{"formula": "Pb2P2O7", "sg": "P21/c", "case": "+3% biaxial strain in the (001) plane", "xc": "MACE-MPA-0 (machine-learned potential)", "strain energy per atom [meV per atom]": 4.467, "half-trace of the in-plane stress tensor (compression negative) [GPa]": 1.301}
{"formula": "Zn7SSe6", "sg": "#44", "case": "+1.2% strain applied along the [100] axis", "xc": "Stillinger-Weber (force field)", "strain energy per atom [meV per atom]": 0.750, "uniaxial stress (+ tensile, − compressive) [GPa]": 0.916}
{"formula": "PdNi2", "sg": "#71", "case": "+1.5% strain applied along the [001] axis", "xc": "MEAM (force field)", "strain energy per atom [meV per atom]": 1.365, "uniaxial stress (+ tensile, − compressive) [GPa]": 2.275}
{"formula": "rock-salt TiN", "case": "[110], [001] shear strain component = +1.8%", "xc": "PET-OMAD-S (machine-learned potential)", "strain energy per atom [meV per atom]": 1.234, "shear component of the stress tensor [GPa]": 2.365}
{"formula": "Cs2FCl", "sg": "#166", "case": "+1.2% (0001) biaxial strain", "xc": "DFT (r2SCAN)", "strain energy per atom [meV per atom]": 0.507, "half-trace of the in-plane stress tensor (compression negative) [GPa]": 0.269}
{"formula": "w-AlN", "case": "under biaxial strain of +3.6% in the (0001) plane, other dimensions fixed", "xc": "PET-MAD-S 1.6 (machine-learned potential)", "strain energy per atom [meV per atom]": 38.35, "half-trace of the in-plane stress tensor (compression negative) [GPa]": 15.25}
{"formula": "InH2F", "sg": "#123", "case": "-0.5% (001) biaxial strain", "xc": "PET-MAD-S 1.6 (machine-learned potential)", "strain energy per atom [meV per atom]": 0.361, "half-trace of the in-plane stress tensor (compression negative) [GPa]": -0.780}
{"formula": "GeSc2S2Te2", "case": "2D form, both in-plane lattice constants changed by -1%", "xc": "DFT-PBEsol", "strain energy per atom [meV per atom]": 2.175, "average in-plane stress (tensile positive) [N/m]": -1.773}